Compound & Symmetry & System & expt. & Functional & Remark & Result \\
\hline
SnSi$_{13}$ & Cm & - & - & DFT (PBEsol) & - & a-axis lattice constant 6.741 angstrom; unit-cell edge length b 3.892 angstrom; cell length c 22.45 angstrom \\
Si$_{5}$Ge$_{3}$ & P$\bar{4}$3m & In substituting for Si (next to 4 Si), 20% In & - & PBEsol0 & - & computed largest energy gap near the Fermi level 0.245 eV; computed highest occupied to lowest unoccupied eigenvalue gap 0.000 eV \\
FeTiS$_{2}$ & P$\bar{3}$m1 & - & - & RPBE & doubtful & computed energy band gap 0.0 eV \\
zinc-blende indium monophosphide & F$\bar{4}$3m & - & shear modulus 36.5 GPa (zincblende, isotropic polycrystal average), Young's modulus 89 GPa, C11 102.2 GPa (zinc blende, 300 K), C12 57.6 GPa (cubic ZnS structure), C44 45.5 GPa, Poisson's ratio 0.36 & GFN1-xTB (tight binding) & - & shear modulus (VRH average) 25.25 GPa; VRH-averaged elastic modulus E 67.42 GPa; elastic constant C$_{11}$ 90.66 GPa; elastic constant C$_{12}$ 56.72 GPa; elastic constant C$_{44}$ 32.97 GPa; polycrystalline Poisson's ratio ν (Hill average) 0.335 \\
rhombohedral perovskite AlBiO$_{3}$(11$\bar{2}$0) & - & 10.8 Å film & - & PBE+D3(BJ) & doubtful: it includes the strain energy of another functional's geometry & surface energy γ 1.6 J m⁻² \\
Si$_{3}$GeC$_{2}$(010) & Cc & 10.1 Å film & - & PBE+D3 & - & electron affinity (EA) 4.7 eV \\
PtGe$_{4}$(101) & P4/nbm & 3.8 Å film & - & PET-MAD-S 1.6 (machine-learned potential) & - & surface energy γ 0.5 J m⁻² \\
Si$_{5}$GeN$_{8}$ & Pm & Al substituting for Si (site 1 of 5), 1 in 10 & - & DFT (PBE) & doubtful: the moment doesn't fit the electron count, so bands are partly filled on this k-mesh & M$_{tot}$ per cell 0.744 μ_B; maximum atom-resolved spin moment 0.129 μ_B \\
Sc$_{2}$Ge$_{2}$Te$_{5}$ & P$\bar{3}$m1 & neutral O interstitial, 36-atom cell, from the pure elements & - & rev-vdW-DF2 & doubtful & defect formation energy -0.8 eV \\
Cs4NaLiCo2F12 & R3m & - & - & DFT (PBEsol) & - & density ρ 4.656 g/cm³; avg. NN distance r$_{NN}$ 2.184 angstrom; a-axis lattice constant 6.155 angstrom; cell length c 29.59 angstrom; Na–neighbour distance averaged over the 6 closest atoms 2.289 angstrom; Li–neighbour distance averaged over the 6 closest atoms 2.155 angstrom \\
RhRu$_{5}$(100) & C2/m & 6.5 Å film & - & r2SCAN meta-GGA & - & DOS near E$_{F}$ (about ±0.2 eV) 0.954 states/eV per atom \\
Zn$_{3}$BeS$_{3}$Se & P3m1 & - & - & PBE+D3(BJ) & - & computed energy band gap 2.1 eV \\
Mg2ZnCl6 & C2/m & sheet, 2 layers & - & PBE+D3(BJ) & - & VBM depth below vacuum 7.9 eV \\
Cd$_{6}$Se$_{5}$Te & P1 & neutral vacancy on the Cd sublattice (site 6 of 6), 24-atom cell, from the pure elements & - & MS2 & doubtful: it includes the strain energy of another functional's geometry & defect formation energy 3.2 eV \\
In$_{4}$TeSe$_{2}$S & P3m1 & Sn substituting for In (site 2 of 4), 1 in 16 & - & PBE+D3(BJ) & - & a-axis lattice constant 4.086 angstrom; cell length c 16.74 angstrom; ⟨d$_{NN}$⟩ (dopant site, 4-fold coordination) 2.778 angstrom; relative change in volume per atom 0.567 % \\
SnPbI$_{4}$ & R$\bar{3}$m & - & - & DFT-LDA & - & enthalpy of formation -0.9 eV atom⁻¹ \\
PtMo & - & (100)-oriented film, about 11 Å thick ({0001} on the underlying hexagonal axes) & - & BLYP & - & DOS near E$_{F}$ (about ±0.2 eV) 1.006 states/eV per atom \\
Ga$_{2}$NAs & P3m1 & C substituting for N, 11.1% C & - & DFT (PBE) & - & DOS near E$_{F}$ (about ±0.4 eV) 0.136 states/eV per atom \\
trimolybdenum silicide & Fm$\bar{3}$m & In substituting for Si, 1 in 8 & - & PET-MAD-S 1.6 (machine-learned potential) & - & energy of substitution 1.7 eV \\
IrRuSi$_{4}$(11$\bar{2}$0) & R$\bar{3}$m & 6.0 Å film & - & DFT (PBE) & - & DOS near E$_{F}$ (about ±0.2 eV) 0.457 states/eV per atom \\
Na$_{5}$Ag$_{3}$O$_{4}$ & I4/mmm & - & - & HSE06@PBE & - & computed largest energy gap near the Fermi level 1.307 eV; computed highest occupied to lowest unoccupied eigenvalue gap 1.307 eV \\
Ga$_{2}$InSb$_{3}$ & Cm & - & - & r2SCAN meta-GGA & - & V/N 31 Å3/atom \\
TiTaAl4 & Amm2 & (010) surface, 7.9 Å film & - & DFT (PBEsol) & - & vacuum work function 4.1 eV \\
4H-SiC & P63mc & (10-10) surface, 8.0 Å film, hydrogen-capped & - & DFT (PBEsol) & - & electron affinity (EA) 2.4 eV \\
InScO$_{3}$ & R3c & - & - & SevenNet-l3i5 (machine-learned potential) & - & V/N 13 Å3/atom \\
AlCrMoC & P6$_{3}$mc & - & - & DFT (PBEsol) & - & a-axis lattice constant 2.913 angstrom; cell length c 13.02 angstrom \\
GaLa$_{3}$Br$_{3}$ & Pm$\bar{3}$m & Cl substituting for Br, 1 in 12 & - & DFT (PBE) & - & DOS near E$_{F}$ (about ±0.4 eV) 0.386 states/eV per atom \\
AlBN$_{2}$ & P3m1 & neutral vacancy on the B sublattice, under -1% of biaxial strain in the (0001) plane, 36-atom cell & - & PBEsol+D3 & doubtful: the moment doesn't fit the electron count, so bands are partly filled on this k-mesh & M$_{tot}$ per cell 1.149 μ_B; maximum atom-resolved spin moment 0.111 μ_B \\
Y2In & P63/mmc & - & - & DFT (PBE) & - & DOS near E$_{F}$ (about ±0.2 eV) 1.299 states/eV per atom \\
CdTeMoO$_{6}$ & P$\bar{4}$2$_{1}$m & freestanding sheet, 2 layers & bulk CdTeMoO6 (tetragonal, P-421m): band gap 3.59 eV & r2SCAN+D3(BJ) & - & computed smallest valence-to-conduction band gap at the same k-point 3.527 eV \\
Pt3SSe5 & P31m & sheet, 1 layer & - & PET-OMat-S+D3(BJ) (machine-learned potential) & - & cleavage energy E$_{cl}$ 0.7 J m⁻² \\
TaZnNa$_{2}$O$_{4}$ & P$\bar{6}$m2 & N substituting for O (next to 3 Ta), 25% N & - & r2SCAN meta-GGA & doubtful & relative change in volume per atom -5.707 % \\